First-principles data

DFT-r2SCAN run on Ba₂Sr₃LaCa₆ (I4mm, no. 107) (remark: doubtful: the cell and its end members may not have kept one structure) finished: mixing energy relative to BaSr₂Ca₃ and BaLa₂Ca₃ in the P4/mmm structure = 12.28 meV per atom